| formula | system | functional | remark | result |
|---|---|---|---|---|
| CCHCHCO(a) → CHCHC(a) + CO(a) on the ruthenium (0001) surface | - | r2SCAN+rVV10//rev-vdW-DF2 | the same calculation in rev-vdW-DF2 missed its lab check; the saddle is mainly another motion than the bond's breaking | activation energy (E_a) relative to the adsorbed reactant state 0.83 eV |
| *MoO2Cl2 → *MoO2Cl + *Cl on NH*-precovered Mo(110), 7.1 NH* nm⁻² | A = 1.12 nm² | rev-vdW-DF2 | this method missed its lab check on clean surfaces' barriers; the layer rearranges into a higher form than its reference, and a lower one may exist; an adsorbed state may be short-lived; it may split as it lands; the layer has a lower arrangement that the search missed; the search may have missed a lower arrangement of the layer | activation energy (E_a) relative to the adsorbed reactant state 0.28 eV |
| *Si2H6 → *SiH3SiH2 + *H on Rh(111) predosed with silicon to 9.9 atoms nm⁻² | A = 1.01 nm² | rev-vdW-DF2 | this method missed its lab check on clean surfaces' barriers | activation energy (E_a) relative to the adsorbed reactant state 0.25 eV; activation energy of the reverse reaction from the separately adsorbed products 1.35 eV; transition-state energy relative to the gas-phase reactant -0.13 eV |
| the reaction IrO(acac)* → IrO* + acac* on Ir(111) | acac: acetylacetonate | optB88-vdW//rev-vdW-DF2 | the same calculation in rev-vdW-DF2 missed its lab check; DFT didn't follow the whole path; the saddle is mainly another motion than the bond's breaking | activation energy (E_a) relative to the adsorbed reactant state 0.56 eV |